{"compound": "TiSn7O16", "space_group": "Immm", "system": "Nb on Ti's site", "method": "r2SCAN with HSE06 band edges", "remark": "further charges may be stable", "transition level below conduction band (+1/0) [eV]": 0.58}
{"compound": "TiPd₆Au", "space_group": "P4/mmm", "system": "recoil-free γ-ray resonance absorption by gold-197", "method": "r2SCAN", "quadrupole splitting (Au) [mm/s]": 0.31, "field gradient Vzz (Au) [×10²¹ V/m²]": 2.91, "field gradient's asymmetry (Au)": 0.00}
{"compound": "P-3m1 Sb2Te(0001) on Pnma BaCu2Se2(101)", "method": "r2SCAN+rVV10", "remark": "this method failed a lab check: work of separation", "work of separation [J/m²]": 0.46}
{"compound": "Sc₀.₈Zn₀.₂O₁.₄ on a GaN substrate", "method": "r2SCAN with hybrid band edges", "remark": "a learned potential made the glass; this method failed a lab check: barrier for electrons", "electron barrier [eV]": 1.586}
{"compound": "MgAu₂Zn₂", "space_group": "I4/mmm", "system": "recoil-free γ-ray resonance absorption by gold-197", "method": "r2SCAN", "quadrupole splitting (Au) [mm/s]": -3.70, "field gradient Vzz (Au) [×10²¹ V/m²]": -34.8, "field gradient's asymmetry (Au)": 0.00}
{"compound": "NiₓCo₁₋ₓTiO₃ (x = 0.25)", "space_group": "R3̄", "system": "random-alloy phase", "method": "r2SCAN+U", "mixing energy [meV/atom]": 0.8, "interaction parameter [eV per shared site]": 0.022, "net spin moment [μB/atom]": 0.00}
{"compound": "Cr₃FeNi₁₂", "space_group": "P4/mmm", "method": "r2SCAN + SOC", "magnetic anisotropy constant [MJ/m³]": 0.17, "magnetic anisotropy energy [meV per magnetic atom]": 0.020, "magnetic anisotropy field [T]": 0.42, "magnetic hardness parameter": 0.46}
{"compound": "scheelite-type yttrium vanadate", "system": "vanadium interstitial", "method": "DD-RSH-CAM", "transition level above valence band (+2/0) [eV]": 2.64, "transition level below conduction band (+2/0) [eV]": 3.07, "transition level below conduction band (0/-1) [eV]": 0.95}
{"compound": "Pt₄Si", "space_group": "I4/m", "method": "r2SCAN", "field gradient Vzz (Pt) [×10²¹ V/m²]": 5.95, "field gradient's asymmetry (Pt)": 0.26, "field gradient Vzz (Si) [×10²¹ V/m²]": 1.83}
{"compound": "Y₂Sc", "space_group": "I4/mmm", "method": "r2SCAN", "electrons outside the atoms per formula unit": 0.17}
{"compound": "α-tin(II) oxide", "system": "defect pair of a tin vacancy and an oxygen vacancy", "method": "HSE06", "binding energy (positive if they attract) (Fermi level at the conduction band's bottom) [eV]": 0.64}
{"compound": "rubidium lanthanum tungstate", "space_group": "C2/m", "system": "tungsten-on-lanthanum antisite", "method": "r2SCAN with HSE06 band edges", "zero phonon line (hole capture at charge +2) [eV]": 3.06, "relaxation energy (hole capture at charge +2) [eV]": 0.99, "mean phonon energy (hole capture at charge +2) [meV]": 75, "lower bound on the Huang Rhys factor (hole capture at charge +2)": 13.2, "classical barrier to nonradiative capture (hole capture at charge +2) [eV]": 1.08, "emission peak if radiative (hole capture at charge +2) [eV]": 2.07}
{"compound": "ordered Ba₀.₅Ca₀.₅CO₃", "space_group": "P2₁/m", "system": "T = 300 K", "method": "r2SCAN", "lattice thermal conductivity within one 100 nm grain (b) [W/(m K)]": 1.7}
{"compound": "BaCaMg₂Rh", "space_group": "P4/mmm", "method": "r2SCAN", "field gradient's asymmetry (Ba)": 0.04}
{"compound": "Fe2Se", "space_group": "Cmcm", "method": "r2SCAN + SOC", "orbital moments (spins along c, Se) [μB]": -0.001}
{"compound": "SrGaAlS₄", "space_group": "P4/nbm", "system": "sulfur-site nitrogen", "method": "r2SCAN with HSE06 band edges", "transition level above valence band (0/-1) [eV]": 1.42, "transition level below conduction band (0/-1) [eV]": 2.32}
{"compound": "VNiRhPd", "space_group": "I4̄m2", "method": "r2SCAN + SOC", "orbital moments (spins along a, Rh) [μB]": 0.047, "orbital moments (spins along a, Pd) [μB]": 0.011}
{"compound": "SrCo₄Zn₈", "space_group": "I4/mmm", "method": "r2SCAN + SOC", "orbital moments (spins along c, Sr) [μB]": -0.001, "orbital moments (spins along a, Sr) [μB]": -0.002}
{"compound": "Ti3PdZn2", "space_group": "P4mm", "method": "r2SCAN", "electrons outside the atoms per formula unit": 0.19}
{"compound": "Ba₈IrAu₂", "space_group": "C2/m", "method": "r2SCAN", "field gradient Vzz (Ir) [×10²¹ V/m²]": -2.41, "field gradient's asymmetry (Ir)": 0.57, "quadrupole coupling size (Ir) [MHz]": 47.5, "highest NQR line (Ir) [MHz]": 25.0, "field gradient Vzz (Au) [×10²¹ V/m²]": 2.96, "field gradient's asymmetry (Au)": 0.27}
{"compound": "Y7Au2S2", "space_group": "Imm2", "method": "r2SCAN", "electrons outside the atoms per formula unit": 0.24}
{"compound": "potassium hexafluoroniobate(V)", "space_group": "P4₂/mcm", "system": "positive charge carriers (holes)", "method": "r2SCAN + SOC", "remark": "The holes are so heavy that they may hop rather than move in bands, which the calculation assumes", "highest power factor over relaxation time (600 K) [×10¹⁰ W/(m K² s)]": 8.5, "highest power factor over relaxation time (900 K) [×10¹⁰ W/(m K² s)]": 9.2}
{"compound": "VRh₂Pt₆", "space_group": "C2/m", "method": "r2SCAN + SOC", "magnetic anisotropy constant [MJ/m³]": 0.41, "magnetic anisotropy energy [meV per magnetic atom]": 0.11}
{"compound": "La₂Ir₄AuSn₃", "space_group": "P4̄m2", "method": "r2SCAN", "field gradient Vzz (Au) [×10²¹ V/m²]": -2.32, "field gradient's asymmetry (Au)": 0.00}
{"compound": "Na₂CdRh₂O₆", "space_group": "C2/m", "method": "r2SCAN", "spin wave stiffness [meV Å²]": 202, "exchange stiffness [pJ/m]": 1.2}
{"compound": "SrCoIrAs₂", "space_group": "I4̄m2", "system": "recoil-free γ-ray resonance absorption by iridium-193", "method": "r2SCAN", "quadrupole splitting (Ir) [mm/s]": 1.29, "field gradient Vzz (Ir) [×10²¹ V/m²]": 8.34, "field gradient's asymmetry (Ir)": 0.05}
{"compound": "ordered LiTa₀.₁₂₅Nb₀.₈₇₅O₃", "space_group": "R3", "system": "niobium vacancy, Wyckoff site 9b, x = 0.17, y = 0.83, z = 0.11, growth conditions minimizing the defect formation energy", "method": "r2SCAN with HSE06 band edges", "formation energy with Fermi level at valence band top (charge +2) [eV]": 3.22, "formation energy with Fermi level at valence band top (charge +1) [eV]": 5.00, "formation energy with Fermi level at valence band top (charge 0) [eV]": 6.12, "formation energy with Fermi level at valence band top (charge -1) [eV]": 8.58}
{"compound": "La₂ZnPdO₆", "space_group": "P2₁/c", "system": "zinc-site aluminum, Δμ from equilibrium with the host's decomposition products", "method": "r2SCAN with HSE06 band edges", "remark": "further charges may be stable", "formation energy with Fermi level in mid gap [eV]": 0.49}
{"compound": "baryte (barium sulphate)", "system": "barium-site sodium, in the growth limit that most favours this defect", "method": "r2SCAN with HSE06 band edges", "remark": "further charges may be stable", "formation energy with Fermi level in mid gap [eV]": -1.02}
{"compound": "scheelite-type zirconium orthogermanate", "system": "zirconium-site niobium", "method": "r2SCAN with HSE06 band edges", "unpaired electrons (charge -1)": 2}
{"compound": "CaAuF₆", "space_group": "P1̄", "system": "recoil-free γ-ray resonance absorption by gold-197", "method": "r2SCAN", "quadrupole splitting (Au) [mm/s]": -1.83, "field gradient Vzz (Au) [×10²¹ V/m²]": -17.3, "field gradient's asymmetry (Au)": 0.04}
{"compound": "BaIrBi₃", "space_group": "Pmn2₁", "method": "r2SCAN+rVV10", "field gradient Vzz (Ir) [×10²¹ V/m²]": -8.55, "field gradient's asymmetry (Ir)": 0.83, "quadrupole coupling size (Ir) [MHz]": 169, "highest NQR line (Ir) [MHz]": 93.6}